First-principles data

Crystal, System, Functional, Remark, Result
gaseous MoO2(acac), name: (acetylacetonato)dioxomolybdenum, r2SCAN-D4//ωB97X-D3(BJ), not checked against measurements; a ground state's spin is unsure, adiabatic electron affinity (AEA) 1.52 eV; negative-ion vertical detachment energy 1.73 eV
gaseous CoCp(CO)(PH3), name: carbonyl(cyclopentadienyl)(phosphine)cobalt, ωB97M-V//ωB97X-D3(BJ), not checked against measurements; the double hybrid and the other functionals disagree; spin-contaminated, adiabatic electron affinity (AEA) 0.32 eV
gaseous H11Si6 (SMILES [SiH]1[SiH2][SiH2][SiH2][SiH2][SiH2]1), -, ωB97M-V//ωB97X-D3(BJ), not checked against measurements, adiabatic electron affinity (AEA) 2.48 eV
gaseous AsBr2, name: arsenic dibromide, ωB97M-V//ωB97X-D3(BJ), not checked against measurements; a ground state's spin is unsure, adiabatic electron affinity (AEA) 1.91 eV; negative-ion vertical detachment energy 2.03 eV